Simulation summary

lanthanum formate [R3m, No. 160] by DFT (r2SCAN) (remark: signs depend on the cell's orientation) => frequency-doubling coefficient d22 2.17 pm/V, frequency-doubling coefficient d33 -0.77 pm/V, frequency-doubling coefficient d31 -0.11 pm/V